Computed values

| Compound | Space group | Functional | Result |
|---|---|---|---|
| IrNi4Nb | F-43m | r2SCAN | bulk modulus B0 262 GPa |
| TlRb2Ge2Cl7 | C2/m | r2SCAN+rVV10 | electron effective mass along a 0.27 m₀; electron mass parallel to the b-axis 0.29 m₀; me* (⊥ ab) 11 m₀ |
| YNi2Ga3 | Cmcm | r2SCAN | mean imaginary dielectric constant ε₂ due to interband transitions at wavelengths of 800 to 2500 nm 30 |
| Ba3Sb2O | Cmcm | r2SCAN+rVV10 | average net Bader charge per Ba atom 1.35 e; average net Bader charge per Sb atom -1.30 e; average net Bader charge per O atom -1.46 e |
| Hf2MgC | R-3m | r2SCAN | closest Hf–C contact distance 2.26 angstrom; closest Mg–Hf contact distance 3.25 angstrom |
| ZnPt9Mg2 | P4/mmm | r2SCAN | density of states at the Fermi level with spin-orbit coupling 0.95 per eV per atom; atomisation energy per atom including spin-orbit effects 4.78 eV/atom |
| Li4FeTeO6 | C2 | r2SCAN+U shifted to the HSE06 gap | calculated onset–gap separation (E_onset − E_gap) 0.64 eV; absorption threshold for vertical transitions at α = 10 μm⁻¹ 5.45 eV; direct optical absorption coefficient α at λ = 589 nm 0.00 per μm; limiting efficiency of a 0.5-micrometre-thick solar cell based on the direct absorption spectrum 3.0 % |
| BiBrCl4 | C2/c | r2SCAN+rVV10 shifted to the HSE06 gap | refractive index along the b axis at 589 nm 1.93; n (λ = 589 nm, E at 43° to c) 1.94; refractive index for 589 nm light polarised at an angle of 45° to the a-axis 2.51 |